When MgCdGa4O8 (space group F-43m, #216) is calculated with DFT (PBEsol), the average volume per atom is 11 Å³/atom.

We ran DFT (PBEsol) on InGaN2 (space group P3m1, #156) and found that its average volume per atom is 13 Å³/atom.

We ran MACE-MPA-0 (machine-learned potential) on BaSrZr2O6 (space group P4/mmm) and found that its average volume per atom is 15 Å³/atom.

We ran SevenNet-l3i5 (machine-learned potential) on Ga3P2N (space group Cc) and found that its average volume per atom is 17 Å³/atom.